Simulation summary

compound, space group, system, theory, remark, result
BaTiN2, P4/nmm, -, r2SCAN, -, density 5.539 g/cc; nearest-neighbor distance averaged over all atoms 2.140 angstrom; unit cell dimension a 3.988 angstrom; c 8.039 angstrom; mean distance between the titanium site and the 5 closest atoms 2.039 angstrom
Ba2Cl2MgS2, I4/mmm, -, HSE06, -, computed band gap 3.5 eV
Co2CuNi3, P-3m1, on the lattice of Ti3Co2Cu, WC, -, magnetic moment per atom 1.0 μ_B/atom
Ba2LaO6Ru, R-3, "+2% uniaxial strain along [11-20], other dimensions held", WC, not the ground state, magnetic moment per atom 0.3 μ_B/atom